Computed values

Task: estimate the r2SCAN+D3(BJ) result for WSSe (#187) ((0001) biaxial strain, ε = +1%).
Answer: lattice constant a 3.264 Å, lattice constant c 12.69 Å, density 8.365 g/cm³, mean distance to the nearest neighbour 2.475 Å, shortest distance from W to its first shell of neighbours 2.427 Å and longest distance from W to its first shell of neighbours 2.523 Å

Task: estimate the PBEsol result for Rh2USi2 (#69).
Answer: lattice constant a 5.607 Å, lattice constant b 5.612 Å, lattice constant c 9.981 Å, density 10.57 g/cm³ and mean distance to the nearest neighbour 2.491 Å

Task: estimate the HSE06+D3 result for C10H6S2 (#2) (pressurized to 0.5 GPa).
Answer: lattice constant a 5.721 Å, lattice constant b 7.603 Å, lattice constant c 9.491 Å, density 1.576 g/cm³, mean distance to the nearest neighbour 1.220 Å and shortest distance from S to its first shell of neighbours 1.717 Å

Q: What does rev-vdW-DF2 give for GaSb5 (#15) (pressurized to 6 GPa)?
A: The lattice constant a is 9.816 Å, the lattice constant b is 11.55 Å, the lattice constant c is 6.089 Å, the density is 7.564 g/cm³, the mean distance to the nearest neighbour is 2.886 Å and the mean distance from the Sb site to its first shell of neighbours is 3.346 Å.

Task: estimate the r2SCAN result for YScSe (P4/nmm) (-1.6% biaxial strain in the (001) plane).
Answer: lattice constant a 3.977 Å, lattice constant c 8.122 Å, density 5.501 g/cm³, mean distance to the nearest neighbour 2.878 Å, shortest distance from Sc to its first shell of neighbours 2.812 Å and longest distance from Sc to its first shell of neighbours 2.876 Å

Task: estimate the r2SCAN result for CuPtCo3 (#160) (pressurized to 10 GPa).
Answer: lattice constant a 2.561 Å, lattice constant c 30.79 Å, density 12.40 g/cm³, mean distance to the nearest neighbour 2.461 Å, shortest distance from Cu to its first shell of neighbours 2.490 Å and longest distance from Cu to its first shell of neighbours 2.561 Å

Q: What does r2SCAN give for CdK2Cl2Br2 (#139)?
A: The lattice constant a is 5.206 Å, the lattice constant c is 16.39 Å, the density is 3.149 g/cm³ and the mean distance to the nearest neighbour is 2.830 Å.

Q: What does PBEsol give for UNi4Sn (F-43m)?
A: The lattice constant a is 6.945 Å, the density is 11.73 g/cm³ and the mean distance to the nearest neighbour is 2.591 Å.
Measurements on UNi4Sn (F-43m) find a = 6.984 Å (MgCu4Sn type).

Q: What does PBEsol give for CuRu9Fe2 (#123) ((001) biaxial strain, ε = +0.75%)?
A: The lattice constant a is 3.732 Å, the lattice constant c is 11.06 Å, the density is 11.69 g/cm³, the mean distance to the nearest neighbour is 2.589 Å, the shortest distance from Ru to its first shell of neighbours is 2.564 Å and the longest distance from Ru to its first shell of neighbours is 2.664 Å.

Task: estimate the r2SCAN+D3(BJ) result for tetrafluorogermane (GeF4) (#15).
Answer: lattice constant a 8.939 Å, lattice constant b 4.270 Å, lattice constant c 8.193 Å, density 3.542 g/cm³, mean distance to the nearest neighbour 1.691 Å and β of the conventional cell 117.0 °
As measured, GeF4 (phase not stated) has a density of 3.148 g/cm³ (78 K).

Task: estimate the r2SCAN result for Ag3Au2Ca2 (#12).
Answer: lattice constant a 10.16 Å, lattice constant b 4.476 Å, lattice constant c 7.117 Å, density 8.694 g/cm³, mean distance to the nearest neighbour 2.884 Å and β of the conventional cell 109.6 °

Q: What does r2SCAN give for Ni3Cr3Ca2SrP6 (#22) (pressurized to 9 GPa)?
A: The lattice constant a is 5.357 Å, the lattice constant b is 10.14 Å, the lattice constant c is 16.08 Å, the density is 5.215 g/cm³, the mean distance to the nearest neighbour is 2.373 Å and the shortest distance from Sr to its first shell of neighbours is 3.024 Å.